- aqueous cleavage of the Si-O bond of SiH-O at a corner of the cage Si4O6, whose other corners bear H (a cluster model of hydrogen silsesquioxane) by HF with H3O⁺, 3 further explicit waters, etchant at 1 mol/L, its parts already together, associative path: ωB97M-V/SMD//B3LYP-D4 (remark: this method missed its lab check) Gibbs energy of the reactant complex relative to the separated reactants (25 °C) 37.0 kJ/mol, Gibbs energy of the first transition state relative to the separated reactants (Si-F forms and H transfer, 25 °C) 45.3 kJ/mol, Gibbs energy of the intermediate relative to the separated reactants (adduct, 25 °C) 40.4 kJ/mol, Gibbs energy of the product complex relative to the separated reactants (25 °C) -53.0 kJ/mol
- β-Si₃N₄(0001) with 6.0 OH/nm² and 6.0 NH/nm², reaction O-H* + MoO2Cl2 → O-MoO2Cl* + HCl at a full inhibitor layer of (dimethylamino)trimethylsilane (bound by SiMe3(NMe2) + H* → SiC3H9* + C2H7N; 2.0 per nm²), less one molecule per cell,, 1.50 nm² cell, gas at 10 Pa: transition-state theory on rev-vdW-DF2//r2SCAN+rVV10 (remark: not checked against measurements; the slab has a lower form; with estimated vibrations) log10 of the net rate per site in s⁻¹, ignoring competing reactions (250 °C) -1.0, log10 of the net rate per site in s⁻¹, ignoring competing reactions (400 °C) -0.8, log10 of the net rate per site in s⁻¹, ignoring competing reactions (550 °C) -0.6
- 5-layer stack of GaS in AbbA BccB AbbA BccB AbbA stacking, sites lettered from the bottom, anions in capitals: r2SCAN+rVV10 spacing between the facing atomic planes of layers 1 and 2 (from the bottom) 3.190 Å, spacing between the facing atomic planes of layers 2 and 3 (from the bottom) 3.179 Å, spacing between the facing atomic planes of layers 3 and 4 (from the bottom) 3.179 Å, spacing between the facing atomic planes of layers 4 and 5 (from the bottom) 3.190 Å
- a-Al₂O₃ with an OH site density of 7.2 sites/nm², reaction Mo(CO)6 → Mo(CO)5* + CO at a full inhibitor layer of (dimethylamino)dimethyl(octyl)silane (bound by SiMe2(nOct)(NMe2) + H* → SiC10H23* + C2H7N; 2.7 per nm²), less one molecule per cell,, 1.11 nm² cell, gas at 10 Pa: transition-state theory on rev-vdW-DF2//r2SCAN+rVV10 (remark: not checked against measurements; an unconfirmed saddle; one patch of a glass that a learned potential made; the slab has a lower form; with estimated vibrations) Arrhenius activation energy of the reaction from the adsorbed state (250 °C) 1.89 eV, log10 of the rate constant of the reaction from the adsorbed state in s⁻¹ (250 °C) -6.0, log10 of the reverse rate constant in s⁻¹ (250 °C) 7.1, log10 of the reaction probability per collision (250 °C) -18.6
- one Co atom on free-standing monolayer InSe with one Se vacancy in the upper face: HSE06+rVV10 on r2SCAN+rVV10 geometries (remark: the same calculation in r2SCAN+rVV10 missed its lab check) binding energy (at its deepest site, against the free atom, positive if bound) 3.25 eV, energy relative to the free atom (at the transition state for passing through) -1.58 eV
- monoclinic ZrO₂ (space group P2₁/c), In substituting for Zr (In_Zr), net spin 2 μB at charge +1 and 1 μB at charge 0: HSE06 hybrid DFT (remark: the same atoms are lower as another defect; such values missed their lab check) effective phonon energy (charge +1, along the +1/0 configuration coordinate) 32 meV, relaxation energy (charge 0, from the geometry of charge +1) 1.19 eV, Huang Rhys factor (charge 0, from the geometry of charge +1) 29, effective phonon energy (charge 0, along the +1/0 configuration coordinate) 35 meV, emission width at 0 K (electron capture at charge +1) 0.53 eV
- gas-phase dissociative electron attachment e⁻ + InCl2(dmae) → InCl2 + dmae⁻, dmae: 2-dimethylaminoethoxo: PBE0-D3(BJ)//ωB97X-D3(BJ) (remark: not checked against measurements) thermochemical threshold energy at 0 K 2.13 eV
- CH₃NCH/C54-TiSi₂(131) (Si/Ti-terminated, axis convention a < b < c): rev-vdW-DF2 (remark: this method missed its lab check) formation energy (against CH4(g), NH3(g) and H2(g)) 1.23 eV
- Cl at the coincidence heterointerface of Rh(111) on Si-terminated 3C-SiC(111), one solute atom per 0.75 nm², matched at 4:3 surface cells, rotated by 30°, SiC strained by 0.7% and 0.7%: r2SCAN meta-GGA (remark: this method missed its lab check; an idealized interface, with no sites tried inside the SiC; the conductor would break within itself first) Rice-Wang change in the work of separation per solute atom (negative if embrittling) (solute on the Rh fracture surface) -3.85 eV, change in the work of separation per area (solute on the Rh fracture surface) -0.82 J/m²
- aqueous cleavage of the Si-O bond of Si(CH2Cl)(OH)2-OSiH3 (a cluster model of a low-k film or a silane's monolayer) by HF with H3O⁺, 3 further explicit waters, etchant at 1 mol/L, its parts already together, an alternative to the lowest path found, associative path: LC-ωPBE-D3(BJ)/SMD//B3LYP-D4 (remark: this method missed its lab check; the vibrations don't confirm a saddle) Gibbs energy barrier at 25 °C (largest rise from the reactants or any minimum reached first) 74.2 kJ/mol
- InGaZnO₄ in a low-density amorphous state at 4.75 g/cm³, O atom (bonded to 1 In, 1 Ga and 1 Zn; 2.98 Å from the defect) at an O vacancy holding two H (charge +2; as one H on metal and a hydroxyl; the missing O was bonded to 2 In, 1 Ga and 1 Zn; nearest metals Zn at 2.0 Å, Ga at 2.1 Å, In at 2.6 Å, In at 2.7 Å and Ga at 3.3 Å): HSE06 on r2SCAN geometries (remark: such values missed their lab check; a learned potential made the glass; the sign means little, as η is near 1) quadrupole coupling C_Q of ¹⁷O 5.06 MHz
- HPO₄²⁻ binding to [Co(H₂O)₆]³⁺ in water to give [Co(HPO₄)(H₂O)₅]⁺ with release of H₂O, ligand, in any protonation state: phosphate: ωB97M-V/SMD//B3LYP-D4 with no outer waters (remark: this method missed its lab check; the method's mean absolute error on like measurements is 8.1 log units) log10 of the binding constant at 25 °C 26.3, standard Gibbs energy of reaction at 25 °C -150.2 kJ/mol
- gas-phase dissociative ionization e⁻ + Zn(allyl)Cl → Zn(allyl)⁺ + Cl + 2 e⁻: CCSD(T)//ωB97X-D3(BJ) (remark: not checked against measurements) thermochemical threshold energy at 0 K 11.58 eV
- monoclinic (P21/c) ZrO2 with Ba on 3.12% of the cation sites and compensating vacancies on 1.56% of the O sites, stress-free, one quasi-random Zr31BaO63 cell: r2SCAN meta-GGA mean static permittivity (at fixed strain) 20.6, lowest principal static permittivity (at fixed strain) 17.1, middle principal static permittivity (at fixed strain) 22.0, highest principal static permittivity (at fixed strain) 22.7
- gaseous CoF(NH2), name: amidofluorocobalt: PBE0-D3(BJ)//ωB97X-D3(BJ) (remark: not checked against measurements; a ground state's spin is unsure) adiabatic ionization energy 9.14 eV
- H-passivated Si₀.₇₅Ge₀.₂₅(001)-2×1, except at the reaction site, pseudomorphic to Si with −1.0% in-plane strain, reaction B2H6(g) → BH3* + BH3(g) (dissociative adsorption) at the two atoms of one dimer (bare Ge and bare Ge), 2.36 nm² cell: r2SCAN+rVV10 (remark: not checked against measurements; one random arrangement of the alloy) adsorption energy before reaction (negative if bound) -0.30 eV, reaction energy (from the separated reactants to the separated products) 0.52 eV
- one Sn atom on a free-standing 1H-MoTe₂ sheet with an O impurity on one Te site of the upper surface, where it lands from above, in a periodic sheet of 63 atoms: HSE06+rVV10 on r2SCAN+rVV10 geometries highest filled level relative to the vacuum (on the atom's side) -4.27 eV, lowest empty level relative to the vacuum (on the atom's side) -3.74 eV
- amorphous TiO2 with 4.1 OH per nm², reaction O-H* + HfCl4 → O-HfCl3* + HCl at a full inhibitor layer of aniline (bound by aniline + OH* → C6H6N* + H2O; 2.7 per nm²), 1.46 nm² cell, gas at 10 Pa: transition-state theory on r2SCAN+rVV10 (remark: not checked against measurements; from a constrained structure, not a true saddle; one patch of a glass that a learned potential made; with estimated vibrations) log10 of the prefactor of the reaction from the adsorbed state in s⁻¹ (250 °C) 13.1, log10 of the reaction probability per collision (250 °C) 0.0
- MoOCl₄ adsorbate on a clean TiN(100) substrate, coverage 0.86 per nm², intact: rev-vdW-DF2 (remark: the same calculation in r2SCAN+rVV10 missed its lab check; partly dissociated, with a bond stretched by over 18%) adsorption energy (negative if bound) -5.09 eV
- thermal Ir ALD on Ir(111) using (MeCp)Ir(CHD) followed by CH₃CH(CH₃)OH, doses: 10 Pa for 2 s then 100 Pa for 10 s, with 5 s purges, chd: 1,3-cyclohexadiene: a mean-field microkinetic model on rev-vdW-DF2 (worse than guessing on published processes) (remark: this model missed its lab check; the model has no sink for the precursor's carbon, so any that stays limits growth; no growth of Ir, with solid C favoured; that may be false, as this functional puts deposition too far uphill) net Ir growth per cycle (100 °C) 0.00 atoms/nm², net Ir growth per cycle (200 °C) 0.00 atoms/nm², net Ir growth per cycle (300 °C) 0.00 atoms/nm², net Ir growth per cycle (400 °C) 0.00 atoms/nm²
- Lu-doped wurtzite Al₀.₈₃Sc₀.₁₇N with Lu on 4.17% of cation sites, stress-free, one quasi-random Al38Sc8Lu2N48 cell, single domain: DFT-LDA (remark: the same calculation in r2SCAN+rVV10 missed its lab check) piezoelectric constant d33 14.1 pm/V, piezoelectric constant d31 -5.4 pm/V, piezoelectric constant d15 -3.3 pm/V, piezoelectric constant d33,f of a clamped film (along c) 8.46 pm/V
- cubic BN, nitrogen vacancies, charge +1, no free-carrier scattering: r2SCAN + T-matrix and Boltzmann transport (remark: this method missed its lab check on dopants that give free carriers; the defect's scattering is probably a little low; a lower structure may have been missed; this charge state may not be the stable one) lattice thermal conductivity at 300 K (1e17 defects/cm³) 813 W/(m K), lattice thermal conductivity at 300 K (1e18 defects/cm³) 798 W/(m K), lattice thermal conductivity at 300 K (1e19 defects/cm³) 693 W/(m K), lattice thermal conductivity at 300 K (1e20 defects/cm³) 399 W/(m K), lattice thermal conductivity at 300 K (1e21 defects/cm³) 163 W/(m K)
- reaction Ru(acac)3* → Ru(CH3C(O)CHC(CH2)O)(acac)2* + H* on Ru(0001) precovered with 1.3 acac per nm², 1.59 nm² cell, acac: acetylacetonate: harmonic transition-state theory on rev-vdW-DF2 (remark: this method missed its lab check on clean surfaces' barriers; any barrier to entering the layer is left out; may be too fast, as any rise to the separated fragments isn't counted) log10 of the reaction probability per collision from the gas (300 °C, if the layer doesn't block it) 0.0
- diamond cubic Si (space group Fd-3m), interstitial N, charge 0, spin 1/2, about Cs symmetry, nucleus: Si with 4 Si at 2.37 to 2.46 Å, 3.29 Å from the atom with the most spin: DD-PBE0 on HSE06 geometries (remark: the isotropic part lacks core polarization) isotropic ²⁹Si hyperfine coupling a -89.3 MHz, axial ²⁹Si hyperfine coupling b (A∥ = a + 2b) 3.08 MHz
- gas-phase reaction Ti(OEt)4 + H2 → TiH(OEt)3 + EtOH: transition-state theory on ωB97M(2)//PBE0-D3(BJ) (remark: not checked against measurements; the saddle lies below the separated products) log10 of the rate per molecule in s⁻¹ under 100 Pa of the co-reactant (200 °C) -12.2, log10 of the rate per molecule in s⁻¹ under 100 Pa of the co-reactant (300 °C) -9.5, log10 of the rate per molecule in s⁻¹ under 100 Pa of the co-reactant (400 °C) -7.5
- asymmetric 93° grain boundary (-1 -1 0)/(4 0 1) in C49 ZrSi2: DFT (PBEsol) (remark: not checked against measurements) grain boundary energy 1.35 J/m²
- Ag₅Ba (space group P6/mmm): DFT (PBEsol) (remark: not checked against measurements) product ρλ of resistivity and mean free path (constant mean free path, along a) 20.1 ×10⁻¹⁶ Ω m², product ρλ of resistivity and mean free path (constant mean free path, along c) 9.21 ×10⁻¹⁶ Ω m², product ρλ of resistivity and mean free path (constant mean free path, averaged over directions) 14.4 ×10⁻¹⁶ Ω m²
- (101) surface of α-cristobalite SiO₂ with a single-silanol density of 4.9 nm⁻², C atom (in C3H9HfO3; bonded to 3 H and O; one of 3 alike) of the adsorbed product of the step O-H* + Hf(OMe)4 → O-Hf(OMe)3* + MeOH, coverage 0.61 per nm²: PBEsol ΔSCF on r2SCAN+rVV10 geometries (remark: not checked against measurements; the product may have lower forms) core-level C 1s binding-energy shift (relative to C bonded to 3 H and O in gaseous Hf(OMe)4) 0.02 eV
- zinc-blende InP (space group F-43m), Mn on In's site, charge -1, 5 unpaired electrons, no free-carrier scattering, 1e20 defects/cm³: r2SCAN + T-matrix and Boltzmann transport (remark: this method missed its lab check on dopants that give free carriers; leaves out scattering by the defect's spin or reorientation; the change in the bonds probably reaches beyond the atoms calculated) mean phonon-defect scattering rate from the mass change alone (0.5 THz) 0.014 ns⁻¹, mean phonon-defect scattering rate from the mass change alone (1 THz) 0.27 ns⁻¹, mean phonon-defect scattering rate from the mass change alone (1.5 THz) 2.1 ns⁻¹, mean phonon-defect scattering rate from the mass change alone (2 THz) 13 ns⁻¹, mean phonon-defect scattering rate from the mass change alone (3 THz) 59 ns⁻¹
- AlNi (space group Pm3̄m), off-center N on the Ni site: RPBE (remark: not checked against measurements) formation energy relative to that of N's most stable site (extreme Ni-rich limit, where a native defect costs no energy) 0.00 eV, formation energy relative to that of N's most stable site (extreme Al-rich limit, where a native defect costs no energy) 0.00 eV, formation energy relative to that of N's most stable site (chemical potentials midway between their two extremes) 0.00 eV
- dissociation of CH₂NH₂* into CH₂NH* and H* on Si-terminated hexagonal MoSi₂(101̄1): harmonic transition-state theory on r2SCAN+rVV10//rev-vdW-DF2 (remark: the same calculation in rev-vdW-DF2 missed its lab check on barriers; the surface itself rearranges) log10 of the forward rate constant in s⁻¹ (200 °C) 4.4, log10 of the forward rate constant in s⁻¹ (300 °C) 5.9, log10 of the forward rate constant in s⁻¹ (400 °C) 7.0
- clean Si(001)-2×1, reaction SiHCl3(g) → SiCl3* + H* (dissociative adsorption; SiCl3 goes to the Ge atom and H to the Si atom) at the two atoms of one dimer (bare Si and bare Ge), 2.36 nm² cell: transition-state theory on rev-vdW-DF2//r2SCAN+rVV10 (remark: r2SCAN+rVV10 missed its lab check on barriers) log10 of the rate constant of crossing the barrier in s⁻¹ (from the adsorbed state, 800 °C) 9.8, log10 of the rate constant of crossing the barrier in s⁻¹ (from the adsorbed state, 1000 °C) 10.1